Simulation summary

We ran hybrid DFT (HSE06) on Os on Ge's site in rutile GeO2 (P42/mnm) (net spin 3 μB at charge +1 and 2 μB at charge 0) (remark: the spin is unsure; such values missed their lab check) and found that its full width at half maximum of the emission band at 0 K for electron capture at charge +1 is 0.54 eV and its emission FWHM at 0 K for hole capture in charge state 0 is 0.54 eV.
We ran transition-state theory on HSE06-D3(BJ)//r2SCAN+rVV10 with a ωB97M-V cluster correction on the reaction O-H* + B(NMe2)3 → O-B(NMe2)2* + HNMe2 (first ligand exchange) on α-cristobalite SiO2(101) surface with 4.9 single silanol groups/nm² (periodic cell with a 1.63 nm² cross section) (remark: r2SCAN+rVV10 missed its lab check on barriers; a lower path may exist) and found that its base-10 logarithm of the forward reaction rate constant (s⁻¹) from the adsorbed complex at 100 °C is 4.7, its base-10 logarithm of the forward reaction rate constant (s⁻¹) from the adsorbed complex at 200 °C is 6.3, its base-10 logarithm of the forward reaction rate constant (s⁻¹) from the adsorbed complex at 300 °C is 7.3 and its base-10 logarithm of the forward reaction rate constant (s⁻¹) from the adsorbed complex at 400 °C is 8.1.
We ran rev-vdW-DF2 on the reaction Ni(CH2CHCH2)2(g) + 17/2 O2(g) → Ni(s) + 6 CO2(g) + 5 H2O(g) (remark: this method missed its lab check, putting depositions too far uphill) and found that its ΔE_elec of reaction is -36.64 eV, its Gibbs free energy change at 200 °C for gaseous reactants and products each at 1 bar is -37.09 eV, its Gibbs free energy change at 300 °C for gaseous reactants and products each at 1 bar is -37.24 eV and its Gibbs free energy change at 400 °C for gaseous reactants and products each at 1 bar is -37.39 eV.
When a Si atom (in C3H9Si; bonded to 3 C, and to O of the surface) of reacted SiMe3Cl (split into C3H10OSi (with OH from the slab, with no bond to the surface) and Cl (on Zn)) on ZnO(10-10) (wurtzite), hydroxylated, with 3.0 terminal OH/nm², 3.0 bridging OH/nm² and 3.0 H2O/nm² (adsorption density 0.75 nm⁻²) is calculated with PBEsol ΔSCF on r2SCAN+rVV10 geometries (remark: not checked against measurements; other products may be lower), the core-level shift (CLS) of Si 2p3/2 relative to the Si atom with 3 C and one Cl as nearest neighbors in the free Me3SiCl molecule is -1.30 eV.